Simulation summary

Q: What does transition-state theory on rev-vdW-DF2//r²SCAN+rVV10 (no better than guessing on published processes) give for the initial uptake of (ethylcyclopentadienyl)(pyrrolyl)ruthenium after the inhibitor acetylacetone (enol) (100 Pa; a full layer wherever it stays) on Ru(0001) (bare) versus SiOCH, represented by methylated amorphous SiO2 with 2.8 Si–CH3 and 1.4 OH per nm² (precursor pressure at the surface 10 Pa) (remark: this method missed its lab check on sticking probabilities; first steps on ideal surfaces, not a film's selectivity; one patch of a glass that a learned potential made; the slab may have a lower form; this approach missed its lab check on selectivity; uptake on Ru(0001) is rough)?
A: The log10 of the uptake rate on Ru(0001) over that on SiOCH (150 °C) is -6.3, the log10 of the uptake rate on Ru(0001) over that on SiOCH (250 °C) is -6.0 and the log10 of the uptake rate on Ru(0001) over that on SiOCH (350 °C) is -5.7.